Computed values

DFT (r2SCAN) run on monoclinic Ca2BiIrO6 [P21/c] finished: quadrupole coupling size (Bi) = 86.8 MHz, highest NQR line (Bi) = 14.0 MHz